First-principles data

* amorphous In-Ga oxide (In:Ga = 1:2), O atom (bonded to 1 In and 3 Ga; 2.62 Å from the defect) at an O vacancy holding two H (charge 0; as two H on metals; the missing O was bonded to 3 Ga; nearest metals Ga at 1.9 Å, Ga at 2.3 Å, Ga at 2.4 Å, Ga at 2.9 Å and Ga at 3.0 Å): HSE06 on r2SCAN geometries (remark: such values missed their lab check; a learned potential made the glass) ¹⁷O quadrupole coupling constant (C_Q) 3.19 MHz
* indium zinc oxide (amorphous, 5 In per 1 Zn), O atom (of a hydroxyl; neighbours Zn at 1.97 Å (which has 5 O), In at 2.18 Å (5 O); H at 0.974 Å; 0.97 Å from the defect) at interstitial H (charge -1; as a hydroxyl; nearest metals Zn at 2.5 Å, In at 2.6 Å, In at 2.6 Å, In at 2.7 Å and In at 3.1 Å): LAK on r2SCAN geometries (remark: such values missed their lab check; a learned potential made the glass; it may ionize in a larger cell; metals trap two of the electrons, and in HSE06 such forms are almost never as stable as charge +1; includes a lasting rearrangement of the glass; the sign means little, as η is near 1) ¹⁷O quadrupole coupling constant (C_Q) 5.81 MHz, quadrupolar asymmetry 0.98
* amorphous Ga-Zn oxide (Ga:Zn = 5:1), O atom (bonded to 2 Ga and 1 Zn; 3.84 Å from the defect) (the lower in coupling of 2 such) at interstitial H (charge +1; as a hydroxyl; nearest metals Ga at 2.4 Å, Ga at 2.5 Å, Ga at 2.9 Å, Ga at 3.0 Å and Ga at 3.0 Å): HSE06 on r2SCAN geometries (remark: such values missed their lab check; a learned potential made the glass) ¹⁷O quadrupole coupling constant (C_Q) 4.15 MHz
* amorphous In-Zn oxide (In:Zn = 1:1), O atom (bonded to 2 In and 2 Zn at 1.96 to 2.33 Å), defect-free, quenched sample 7: r2SCAN with semicore states (remark: such values missed their lab check; a learned potential made the glass) ¹⁷O quadrupole coupling constant (C_Q) 1.09 MHz
* amorphous In-Zn oxide (In:Zn = 1:2), O atom (bonded to 1 In and 3 Zn; 2.65 Å from the defect) at an O vacancy holding one H (charge -1; as H on metal; the missing O was bonded to 5 Zn; nearest metals Zn at 1.8 Å, Zn at 1.9 Å, Zn at 2.1 Å, Zn at 2.2 Å and Zn at 2.3 Å): HSE06 on r2SCAN geometries (remark: such values missed their lab check; a learned potential made the glass; it may ionize in a larger cell; metals trap two of the electrons, and in HSE06 such forms are almost never as stable as charge +1) ¹⁷O quadrupole coupling constant (C_Q) 2.00 MHz
* indium gallium oxide (amorphous, 1 In per 1 Ga), O atom (bonded to 2 In and 1 Ga at 1.90 to 2.05 Å), defect-free, melt-quenched sample 7: r2SCAN with semicore states (remark: such values missed their lab check; a learned potential made the glass) ¹⁷O quadrupole coupling constant (C_Q) 2.02 MHz
* indium gallium oxide (amorphous, 1 In per 5 Ga), O atom (bonded to 3 Ga; 2.70 Å from the defect) at an O vacancy holding one H (charge -1; as H on metal; the missing O was bonded to 1 In and 2 Ga; nearest metals Ga at 1.4 Å, Ga at 1.6 Å, In at 2.4 Å, Ga at 2.8 Å and Ga at 3.4 Å): r2SCAN (remark: such values missed their lab check; a learned potential made the glass; metals trap two of the electrons, and in HSE06 such forms are almost never as stable as charge +1) ¹⁷O quadrupole coupling constant (C_Q) 5.86 MHz, quadrupolar asymmetry 0.20
* amorphous In-Ga oxide (In:Ga = 2:1), O atom (bonded to 2 In and 2 Ga at 1.89 to 2.27 Å), defect-free, quenched sample 3: LAK on r2SCAN geometries (remark: such values missed their lab check; a learned potential made the glass; the sign means little, as η is near 1) ¹⁷O quadrupole coupling constant (C_Q) 3.04 MHz
* non-crystalline InGaZnO₄, O atom (bonded to 1 In, 1 Ga and 2 Zn; 2.48 Å from the defect) at an O vacancy with one H 2.7 Å away (charge -1; as H on metal; the missing O was bonded to 1 In and 2 Zn; the metals nearest to the vacant site are Zn at 1.2 Å, Zn at 1.8 Å, In at 2.3 Å, Ga at 2.9 Å and Ga at 2.9 Å): r2SCAN (remark: such values missed their lab check; a learned potential made the glass; metals trap two of the electrons, and in HSE06 such forms are almost never as stable as charge +1) ¹⁷O quadrupole coupling constant (C_Q) -3.08 MHz, quadrupolar asymmetry 0.81
* amorphous 3:2:1 indium-gallium-zinc oxide, O atom (bonded to 2 Ga and 1 Zn; 3.29 Å from the defect) at an O vacancy holding one H (charge -1; as H on metal; the missing O was bonded to 2 In, 1 Ga and 1 Zn; nearest metals Ga at 1.9 Å, Zn at 2.1 Å, In at 2.2 Å, In at 2.4 Å and In at 3.6 Å): HSE06 on r2SCAN geometries (remark: such values missed their lab check; a learned potential made the glass; it may ionize in a larger cell; metals trap two of the electrons, and in HSE06 such forms are almost never as stable as charge +1) ¹⁷O quadrupole coupling constant (C_Q) 5.79 MHz
* amorphous 3:1:1 indium-gallium-zinc oxide, O atom (bonded to 3 In and 1 Ga at 1.86 to 2.65 Å), defect-free, melt-quenched sample 6: r2SCAN with semicore states (remark: such values missed their lab check; a learned potential made the glass; the sign means little, as η is near 1) ¹⁷O quadrupole coupling constant (C_Q) 2.20 MHz
* non-crystalline Ga₂O₃, O atom (bonded to 2 Ga; 3.47 Å from the defect) at interstitial H (charge -1; as H on metal; nearest metals Ga at 1.5 Å, Ga at 2.2 Å, Ga at 2.7 Å, Ga at 2.8 Å and Ga at 2.9 Å): HSE06 on r2SCAN geometries (remark: such values missed their lab check; a learned potential made the glass; usually not the lowest form at this charge; the sign means little, as η is near 1) ¹⁷O quadrupole coupling constant (C_Q) -5.62 MHz